First-principles data

crystal & space group & method & remark & energy of mixing from Sr4Sb2O and Pb4Sb2O in the I4mm structure [meV/atom] \\
\hline
SrPb3Sb2O & Imm2 & DFT (PBEsol) & doubtful: the cell and its end members may not have kept one structure & -48.01 \\